{"compound": "AlHf₂Ti", "space_group": "P4/mmm", "system": "constrained to the HgHf₂Ti lattice", "method": "DFT-r2SCAN", "min. optical phonon freq. at Γ (imag. as negative) [cm⁻¹]": 84.53}
{"compound": "BaSrSbF", "space_group": "P4/nmm", "system": "constrained to the BaSrBiF lattice", "method": "DFT-PBEsol", "min. optical phonon freq. at Γ (imag. as negative) [cm⁻¹]": 27.59}
{"compound": "Au₂ZnSiS₄", "space_group": "Pmn2₁", "system": "(001)-plane biaxial strain: -3.6%", "method": "DFT-HSE06", "min. optical phonon freq. at Γ (imag. as negative) [cm⁻¹]": -37.68}
{"compound": "PtS", "space_group": "P4₂/mmc", "system": "(110)-plane biaxial strain: -0.8%", "method": "DFT-PBEsol", "min. optical phonon freq. at Γ (imag. as negative) [cm⁻¹]": 105.5}
{"compound": "MgCd₃S₄", "space_group": "R3m", "system": "(101̄0)-plane biaxial strain: -1.5%", "method": "DFT-HSE06", "min. optical phonon freq. at Γ (imag. as negative) [cm⁻¹]": 34.65}
{"compound": "Zr₂PdBi₃", "space_group": "P4̄m2", "method": "DFT-HSE06", "min. optical phonon freq. at Γ (imag. as negative) [cm⁻¹]": 49.72}
{"compound": "Ta₃W₂Nb", "space_group": "P4/mmm", "method": "HSE03", "min. optical phonon freq. at Γ (imag. as negative) [cm⁻¹]": 56.04}
{"compound": "Lu₃HfPd₄", "space_group": "Cm", "method": "DFT-r2SCAN", "min. optical phonon freq. at Γ (imag. as negative) [cm⁻¹]": 30.12}
{"compound": "NbPt", "space_group": "Amm2", "system": "+0.5% uniaxial strain along [001]", "method": "DFT-PBEsol", "min. optical phonon freq. at Γ (imag. as negative) [cm⁻¹]": 72.92}
{"compound": "GaAl₂PN₂", "space_group": "P3m1", "method": "PET-OMAD-S (machine-learned potential)", "min. optical phonon freq. at Γ (imag. as negative) [cm⁻¹]": 126.8}
{"compound": "ZrPb₂S₅Se", "space_group": "P3m1", "method": "PET-OMat-S+D3(BJ) (machine-learned potential)", "min. optical phonon freq. at Γ (imag. as negative) [cm⁻¹]": 17.77}
{"compound": "Cd₃HgS₂Se₂", "space_group": "R3m", "system": "(101̄0)-plane biaxial strain: +3%", "method": "DFT-HSE06", "min. optical phonon freq. at Γ (imag. as negative) [cm⁻¹]": 26.33}
{"compound": "RuO₄", "space_group": "I4̄2m", "method": "vdW-DF-C09", "min. optical phonon freq. at Γ (imag. as negative) [cm⁻¹]": 116.4}
{"compound": "MoGeSi", "space_group": "I4mm", "method": "DFT (LDA)", "min. optical phonon freq. at Γ (imag. as negative) [cm⁻¹]": 204.0}
{"compound": "Ir₅Rh₃", "space_group": "P4/mmm", "method": "DFT-HSE06", "min. optical phonon freq. at Γ (imag. as negative) [cm⁻¹]": 68.92}
{"compound": "full-Heusler MnCo₂Sn", "system": "+1.12% shear deformation between [110] and [001]", "method": "PET-OMat-S (machine-learned potential)", "min. optical phonon freq. at Γ (imag. as negative) [cm⁻¹]": 200.8}